Simulation summary

Q: What does PBEsol ΔSCF on r²SCAN+rVV10 geometries give for a surface Ru atom (bonded to H and 9 Ru; 1.2 Å below the adsorbate-free surface's top heavy atom; one of 2 alike) beside intact adsorbed Hf(NEtMe)4 on Ru(0001), with a quarter layer of O in hcp hollows (2×2) (coverage 0.57 per nm²) (remark: its lab check passed, but had no case like this)?
A: The BE(Ru 3d5/2) relative to the Fermi edge with single-line experimental calibration is 279.60 eV and the ΔEB(Ru 3d5/2) relative to the substrate line is -0.40 eV.